Computed values

At the HSE06 level, MgZnSe2 (10-12) [P3m1, no. 156] (terminated by a half layer of Mg, with Se beneath, from the bulk band edges) shows a VBM depth below vacuum of 6.8 eV. At the r2SCAN level, the (110) surface of AgPdAuF6 [P42nm] (ending in F over 2 F, from the bulk band edges) shows a VBM depth below vacuum of 7.3 eV. According to HSE06, hexagonal BaAl2O4 (10-11) [P63, no. 173] (O-terminated, with 2 O beneath, from the bulk band edges) has a VBM depth below vacuum of 6.9 eV. At the r2SCAN level, Sc3SbO7 (110) [C2221, no. 20] (terminated by a half layer of O, with O, O, 2 Sc, 2 Sc, O, O, 2 O and 2 O beneath, from the bulk band edges) shows a VBM depth below vacuum of 7.1 eV. At the r2SCAN level, ThPtSn (100) [F-43m, no. 216] (ThSn-terminated, with Pt beneath, from the bulk band edges) shows a VBM depth below vacuum of 3.9 eV. At the HSE06 level, alpha-Hg3S2Cl2 (100) [I213, no. 199] (terminated by a half layer of Cl, with a half layer of Hg, a half layer of Cl and Hg beneath, from the bulk band edges) shows a VBM depth below vacuum of 7.7 eV. At the HSE06 level, heterosite FePO4 (110) (O-terminated, with O, P, a half layer of O, Fe, a half layer of O, O, O and P beneath, from the bulk band edges) shows a VBM depth below vacuum of 11.3 eV. According to HSE06, the (001) surface of CaScS2F [P4/nmm] (ending in S over Sc, from the bulk band edges) has a VBM depth below vacuum of 5.8 eV.